1. Ga2AlN3 (P3m1), (11-20) slab, 9.5 Å thick film: DFT (PBEsol) ⟨dNN⟩ 1.877 Å, slab thickness between the outermost nuclei 8.040 Å, minimum interatomic distance 1.796 Å
2. zircon-type YAsO4 (I41/amd), (110) slab, 7.5 Å thick film: r2SCAN meta-GGA ⟨dNN⟩ 1.796 Å, slab thickness between the outermost nuclei 6.928 Å, minimum interatomic distance 1.693 Å
3. LuN (Fm-3m), (001) slab, 11.7 Å thick film: DFT (PBEsol) ⟨dNN⟩ 2.286 Å, slab thickness between the outermost nuclei 9.278 Å, minimum interatomic distance 2.266 Å
4. RuFe2Pd (P4/mmm), (110) surface, 8.4 Å film: DFT (PBEsol) (remark: not the ground state) ⟨dNN⟩ 2.519 Å, slab thickness between the outermost nuclei 6.546 Å, minimum interatomic distance 2.467 Å
5. α-Hg2MoO4, nanosheet, 2-layer: r²SCAN+rVV10 ⟨dNN⟩ 1.906 Å, z_max − z_min of the atomic positions 10.41 Å, mean layer spacing 5.874 Å
6. BP, (110)-oriented film, ≈10 Å thick, P → Sb substitution at the outermost P sites: DFT (PBE) ⟨dNN⟩ 1.964 Å, z_max − z_min of the atomic positions 9.226 Å, nearest-neighbour distance from a substitution site to the rest of the slab 2.179 Å
7. OsSbS (P21/c), (001) slab, 8.7 Å thick film: DFT (PBEsol) ⟨dNN⟩ 2.367 Å, slab thickness between the outermost nuclei 6.946 Å, minimum interatomic distance 2.240 Å
8. greenockite (CdS), (11-20) slab, 4.2 Å thick film: DFT (PBE) ⟨dNN⟩ 2.482 Å, slab thickness between the outermost nuclei 2.422 Å, minimum interatomic distance 2.482 Å